crystal & system & theory & remark & result \\
\hline
the aqueous oxidation of the Ge-Si bond of Ge(SiH3)(OH)2-SiH3 (a cluster model of SiGe) by HO2⁻ & no further explicit waters, etchant at 1 mol/L, multistep oxidation & ωB97M-V/SMD//B3LYP-D4 & this method missed its lab check; with so few waters the separated reactants lie too high, so the etchant seems too reactive & relative Gibbs energy of TS1 (Si-O formation, 25 °C, separated reactants taken as zero) 1.5 kJ mol⁻¹ \\
Sn(CH₃)(OH)₂-OSn(OH)₂CH₃ cluster (model of a Sn-oxo resist) undergoing Sn-O bond cleavage by H₂PO₄⁻ in aqueous solution & 3 added explicit waters, c(etchant) = 1 mol/L, via initial addition of the new group to the metal & LC-ωPBE-D3(BJ)/SMD//B3LYP-D4 & this method missed its lab check; includes the metal's uptake of water; the metal may hold too few waters; forms with a further bridge, which can be much lower, were left out & relative Gibbs energy of TS1 (Sn-O formation, 25 °C, separated reactants taken as zero) -8.8 kJ mol⁻¹; relative Gibbs energy ΔG of INT2 (bond uncleaved, incoming non-water group bound to the metal, 25 °C, separated reactants as zero) -44.1 kJ mol⁻¹; Gibbs free energy of the product complex relative to the separated reactants at 25 °C -23.7 kJ mol⁻¹ \\